full-Heusler Sr2AuBi; r²SCAN; modulus of elasticity in shear 22 GPa; Young's modulus 55 GPa
Sb2F7 in P21/m; r²SCAN+rVV10; modulus of elasticity in shear 13 GPa; Young's modulus 33 GPa
Ca2SeS in I-42d; r²SCAN+rVV10; modulus of elasticity in shear 6 GPa; Young's modulus 17 GPa
TmRu2Ge2 in I4/mmm; r²SCAN; modulus of elasticity in shear 63 GPa; Young's modulus 167 GPa
Au7ZnAl2 in I4/mmm; r²SCAN; modulus of elasticity in shear 22 GPa; Young's modulus 61 GPa
Zr3InC in Pm-3m; r²SCAN; modulus of elasticity in shear 80.3 GPa; Young's modulus 202 GPa
Ti4MoTe4 in I4/m; GGA-PBEsol; modulus of elasticity in shear 46 GPa; Young's modulus 115 GPa
Hf3N in R-3c; r²SCAN; modulus of elasticity in shear 88 GPa; Young's modulus 223 GPa
Ta4Nb3Pt in P4/mmm; r²SCAN; modulus of elasticity in shear 78 GPa; Young's modulus 209 GPa
MgAg6Al3 in P21/m; r²SCAN; modulus of elasticity in shear 26 GPa; Young's modulus 72 GPa
Cu3Mo2O8(OH)2 in P-1; r²SCAN+U; modulus of elasticity in shear 26 GPa; Young's modulus 64 GPa
BiPtS in P213; r²SCAN; modulus of elasticity in shear 36 GPa; Young's modulus 96 GPa